{"compound": "amorphous Ga-Zn mixed oxide with a molar Ga-to-Zn ratio of 5:1", "system": "Ga atom (bonded to 6 O; to 5 O without the defect; 2.47 Å from the defect) at interstitial H (charge -1; as a hydroxyl; nearest metals Ga at 2.4 Å, Ga at 2.5 Å, Ga at 2.8 Å, Ga at 3.0 Å and Ga at 3.2 Å)", "method": "r²SCAN", "remark": "such values missed their lab check; a learned potential made the glass; metals trap two of the electrons; includes a lasting rearrangement of the glass; the sign means little, as η is near 1", "⁷¹Ga quadrupole coupling constant (C_Q) [MHz]": -10.9, "η (EFG)": 0.91}
{"compound": "amorphous form of Ga2O3", "system": "Ga atom (neighbours O at 1.83, 1.86 and 1.87 Å; H at 1.55 Å; nearest metal Ga at 3.04 Å; 1.55 Å from the defect) at an O vacancy with one H 2.9 Å away (charge -1; as H on metal; the missing O was bonded to 3 Ga; the metals nearest to the vacant site are Ga at 1.3 Å, Ga at 1.6 Å, Ga at 2.6 Å, Ga at 3.5 Å and Ga at 3.5 Å)", "method": "LAK on r2SCAN geometries", "remark": "such values missed their lab check; a learned potential made the glass; metals trap two of the electrons", "⁷¹Ga quadrupole coupling constant (C_Q) [MHz]": 15.1, "η (EFG)": 0.85}
{"compound": "amorphous In-Ga mixed oxide with a molar In-to-Ga ratio of 1:5", "system": "Ga atom (bonded to 4 O; 2.14 Å from the defect) at an O vacancy with two H 3.9 and 4.1 Å away (charge 0; as two H on metals; the missing O was bonded to 3 Ga; the metals nearest to the vacant site are Ga at 2.1 Å, Ga at 2.1 Å, Ga at 2.8 Å, Ga at 2.9 Å and Ga at 2.9 Å)", "method": "HSE06 on r2SCAN geometries", "remark": "such values missed their lab check; a learned potential made the glass; includes a lasting rearrangement of the glass", "⁷¹Ga quadrupole coupling constant (C_Q) [MHz]": -19.9}
{"compound": "amorphous In-Ga mixed oxide with a molar In-to-Ga ratio of 1:2", "system": "Ga atom (neighbours O at 1.79, 1.89 and 1.90 Å; H at 1.53 Å; nearest metal Ga at 3.06 Å; 1.53 Å from the defect) at interstitial H (charge -1; as H on metal; nearest metals Ga at 1.5 Å, Ga at 1.9 Å, Ga at 2.8 Å, In at 3.0 Å and Ga at 3.1 Å)", "method": "r²SCAN", "remark": "such values missed their lab check; a learned potential made the glass; usually not the lowest form at this charge", "⁷¹Ga quadrupole coupling constant (C_Q) [MHz]": -31.8, "η (EFG)": 0.35}
{"compound": "a-In–Ga–Zn–O with cation ratio In:Ga:Zn = 1:4:1", "system": "Ga atom (bonded to 4 O; 3.92 Å from the defect) at an O vacancy holding one H (charge +1; as H on metal; the missing O was bonded to 2 Ga and 1 Zn; nearest metals Zn at 1.6 Å, Ga at 1.7 Å, Ga at 3.1 Å, Ga at 3.1 Å and Ga at 3.3 Å)", "method": "r²SCAN", "remark": "such values missed their lab check; a learned potential made the glass", "⁷¹Ga quadrupole coupling constant (C_Q) [MHz]": -19.6, "η (EFG)": 0.52}
{"compound": "a-In–Ga–Zn–O with cation ratio In:Ga:Zn = 1:3:2", "system": "Ga atom (bonded to 4 O; to 5 O without the defect; 2.43 Å from the defect) at an O vacancy (charge +2; the missing O was bonded to 1 In, 2 Ga and 1 Zn; nearest metals In at 2.0 Å, Ga at 2.3 Å, Zn at 2.4 Å, Ga at 2.4 Å and In at 2.7 Å)", "method": "r²SCAN", "remark": "such values missed their lab check; a learned potential made the glass; includes a lasting rearrangement of the glass", "⁷¹Ga quadrupole coupling constant (C_Q) [MHz]": 19.3, "η (EFG)": 0.32}
{"compound": "amorphous Ga-Zn mixed oxide with a molar Ga-to-Zn ratio of 1:1", "system": "Ga atom (bonded to 5 O; 3.98 Å from the defect) at an O vacancy (charge 0; the missing O was bonded to 1 Ga and 3 Zn; nearest metals Zn at 1.5 Å, Zn at 1.6 Å, Zn at 1.9 Å, Ga at 1.9 Å and Zn at 3.7 Å)", "method": "r²SCAN", "remark": "such values missed their lab check; a learned potential made the glass", "⁷¹Ga quadrupole coupling constant (C_Q) [MHz]": 18.4, "η (EFG)": 0.74}
{"compound": "amorphous Ga-Zn oxide (Ga:Zn = 2:1)", "system": "Ga atom (bonded to 4 O; 2.99 Å from the defect) at an O vacancy (charge +2; the missing O was bonded to 2 Ga and 1 Zn; nearest metals Zn at 1.9 Å, Ga at 1.9 Å, Ga at 3.0 Å, Zn at 3.3 Å and Ga at 3.5 Å)", "method": "HSE06 on r2SCAN geometries", "remark": "such values missed their lab check; a learned potential made the glass", "⁷¹Ga quadrupole coupling constant (C_Q) [MHz]": 17.0}